Crystal & Space group & Method & Result \\
\hline
PbMg16Hf15N32 & P-4m2 & r²SCAN & theoretical band gap with SOC 1.33 eV \\
intermetallic CoPt$_{2}$ & R$\bar{3}$m, No. 166 & r²SCAN & weighted surface energy of the Wulff shape 1.49 J m⁻²; Wulff area fraction of the main facet family 44 %; flatness of the Wulff polyhedron 1.93; elongation of the equilibrium morphology 1; Wulff shape sphericity Ψ 0.85; 5 nm particle formation energy 0.088 eV/atom \\
palladium zinc arsenide Pd$_{48}$Zn$_{6}$As & Pmm2, No. 25 & r²SCAN & theoretical electronic band gap 0.0 eV \\
cesium molybdenum technetium oxide CsMoTcO$_{7}$ & Pnnm, No. 58 & r²SCAN+U+rVV10 & volume 15 Å³ per atom \\